Simulation summary

According to HSE06, B on Al's site next to S on N's site in wurtzite AlN (P63mc) (charge 0, spin 1/2, about Cs symmetry, nucleus: Al with 4 N at 1.90 to 1.97 Å, 3.24 Å from the atom with the most spin) (remark: this charge is never the stable one; the isotropic part lacks core polarization) has a ²⁷Al isotropic hyperfine coupling constant of 93.8 MHz and a ²⁷Al anisotropic hyperfine constant b (A∥ = a + 2b) of 3.28 MHz. According to HSE06, interstitial Ca in zinc-blende GaAs (F-43m) (in the lowest form on its migration path) (remark: the same calculation in r2SCAN missed its lab check) has an elastic dipole P at charge +2, Fermi level at the valence band maximum, with P_ij = P δ_ij (positive for expansion of the host) of 12.7 eV. At the r2SCAN+rVV10 level, a freestanding GeO2 thin film with (110) surfaces and 4 cation layers derived from the orthorhombic α-PbO2-type structure (Pbcn) (indexed on a 4.3 × 5.3 × 4.8 Å cell, with 2 H2O taken up on each face per 33 Å² cell) (remark: not checked against measurements) shows a surface stress f_xx (x along the 4.77 Å cell edge, tensile > 0) of -1.02 N/m, a tension-positive surface stress at right angles to the cell's 4.77 Å side of -0.17 N/m and an unsigned shear surface stress along the cell's 4.77 Å side of 0.00 N/m. According to HSE06 ΔSCF on r2SCAN+rVV10 geometries, a C atom (in a molecule with no bond to the surface; bonded to 3 H and Si; one of 6 alike) of intact adsorbed SiMe3(NHSiMe3) on a-Si3N4 surface at coverages of 4.3 nm⁻² for NH2 and 4.3 nm⁻² for NH (coverage 0.86 per nm²) (remark: not checked against measurements; one small patch, and a learned potential made the glass; the surface is metastable, as it has a lower form) has a core-level C 1s binding-energy shift (relative to C bonded to 3 H and Si in gaseous SiMe3(NHSiMe3)) of -1.32 eV. According to DD-PBE0 on HSE06 geometries, Ir on Ga's site in wurtzite GaN (P63mc) (charge -1, spin 3/2, about C3v symmetry, nucleus: Ga with 4 N at 1.90 to 1.96 Å, 3.19 Å from the atom with the most spin, mean of 6 alike) has a ⁶⁹Ga quadrupole coupling constant of -13.0 MHz and a ∫(ρ↑ − ρ↓) dV over the atom's Voronoi cell of 0.018 electrons. At the r2SCAN on HSE06 geometries level, the aluminum-germanium pair (Al(La)–Ge(La)) in hexagonal lanthana (charge 0, spin 1/2, about C1 symmetry, nucleus: O with 1 Ge at 1.80 Å and 3 La at 2.55 to 2.71 Å, 1.8 Å from the atom with the most spin, mean of 2 alike) (remark: this charge is never the stable one; in a test radical the isotropic part was over 25% off the all-electron value) shows a ¹⁷O isotropic hyperfine coupling constant of -45.1 MHz and an anisotropic part b of the ¹⁷O hyperfine interaction (A∥ = a_iso + 2b) of -17.3 MHz. According to DD-RSH-CAM, P on Te's site in Mg3CdTe4 (P-43m) (an ordered alloy) (remark: spin-orbit coupling matters here, and is left out; a charge may not be stable; this method missed its lab check) has an E(+1/+3) - E_VBM of 0.07 eV and an E_CBM - E(+1/+3) of 3.29 eV. According to scalar-relativistic LDA, an isolated neutral Tc–Re atom pair (lowest electronic state found, head-on collision, by centre-of-mass energy) (remark: not checked against measurements; lacks spin-orbit coupling, which matters here) has a minimum approach distance at an energy of 1 eV of 1.601 Å, a minimum approach distance at an energy of 3 eV of 1.566 Å, a minimum approach distance at an energy of 10 eV of 1.482 Å, a minimum approach distance at an energy of 30 eV of 1.347 Å and a minimum approach distance at an energy of 100 eV of 1.146 Å. According to r2SCAN+rVV10, a slab model of the orthorhombic Pca21 HfO2 (011) surface (free-standing, 8 cation layers) (polar axis c, with 1 HF taken up on each face per 37 Å² cell) (remark: not checked against measurements; includes the effect of the field from its faces' net charge; the bare film is only metastable; it may have no barrier to the lower form; only metastable) has a ΔE per adsorbed HF with respect to the clean film (negative when adsorption is favored) of -2.709 eV. According to ωB97M-V with measured sublimation enthalpies, the reaction Pt(acac)2(g) + 6 NH3(g) → Pt(s) + 6 HCN(g) + 4 CO(g) + 13 H2(g) (acac: acetylacetonate) (remark: this method missed its lab check) has a reaction enthalpy at 298 K of 13.59 eV. According to transition-state theory on r2SCAN+rVV10 with PBEsol's prefactor, a single Ti adatom at an A step (with a square microfacet) of Rh(111) (remark: this method missed its lab check on barriers; the slab's magnetism may be an artefact) has a step-edge diffusion hop rate per path along the lower side of the step at 25 °C of 68000 s⁻¹, a step-edge diffusion hop rate per path along the lower side of the step at 100 °C of 2.4e+06 s⁻¹, a step-edge diffusion hop rate per path along the lower side of the step at 250 °C of 1.4e+08 s⁻¹ and a step-edge diffusion hop rate per path along the lower side of the step at 400 °C of 1.4e+09 s⁻¹. At the optB88-vdW//rev-vdW-DF2 level, the reaction Ru(Me-amd)2(CO)2* → Ru(Me-amd)2(CO)* + CO* on Ru(0001) precovered with 1.3 Me-amd per nm² (1.59 nm² cell, Me-amd: N,N'-dimethylacetamidinate) (remark: the same calculation in rev-vdW-DF2 missed its lab check on clean surfaces' barriers; the search may have missed a lower arrangement of the layer) shows an activation energy from the adsorbed reactant of 0.23 eV and a saddle-point energy with respect to the gaseous reactant of -4.16 eV.